First-principles data

With PBEsol+U, we obtain for Sn incorporated on the Al sublattice in rhombohedral Al2B2CaO7 in R32, no. 155 (1 in 8) a M_tot per cell of 1 μ_B and a largest local spin magnetic moment μ_spin of 0.361 μ_B. With r²SCAN, we obtain for Al2NP in Cm (remark: doubtful) a directionally averaged hole effective mass (harmonic mean) of 0.479 m_0. With r2SCAN+D3(BJ), we obtain for a 2D sheet of rhombohedral S2Zr in R-3m, no. 166 (2 layers) an E_vac − E_CBM of 5.37 eV. Calculations on rhombohedral GeSc2Te in R3m, no. 160 with HSE06 yield a calculated bandgap of 0.00 eV. With PET-MAD-S 1.6 (machine-learned potential), we obtain for tetragonal CuHfPt2(100) surface in I4/mmm, no. 139 (7.9 Å film) a surface energy of 2.30 J/m^2. Calculations on a neutral Ti-on-Cu antisite defect in tetragonal CuTi2W in P4/mmm, no. 123 (32-atom cell, from the pure elements) with HSE06 (remark: doubtful: it includes the strain energy of another functional's geometry) yield a ΔE_f of 0.64 eV. With r²SCAN, we obtain for a neutral vacant Sn site in orthorhombic Au2Ca5Sn in Fmmm, no. 69 (32-atom cell) an avg. 1NN radial relaxation around the defect (+ outward, − inward) of 0.058 angstrom and a greatest distance moved by any host atom of 0.163 angstrom. Calculations on a neutral S vacancy (next to 1 Cr and 2 Ta) in Ta2CrS6 in C2/m (36-atom cell) with PBEsol+DMFT yield a largest long-lived d-shell local moment in the paramagnetic state of 2.871 μ_B and an instantaneous d-shell moment (maximum over sites) of 3.156 μ_B. With SCAN+rVV10, we obtain for Mn substituting for Ru in B20 RuGe in P213 (1 in 16) (remark: doubtful: it includes the strain energy of another functional's geometry) a substitution energy E_sub of 0.25 eV. With HSE06, we obtain for the (110) surface of ScNbO4 in C2/m (11.1 Å film) an E_vac − E_CBM of 2.91 eV. Calculations on tetragonal AsPd5Zr in P4/mmm, no. 123 with MGGAC yield an average DOS within approximately ±0.4 eV of the Fermi level of 0.363 states/eV per atom. With r²SCAN, we obtain for rhombohedral Al3As2Ga2Sb3(11-20) surface in R3m, no. 160 (6.3 Å film) an E_vac − E_CBM of 4.80 eV.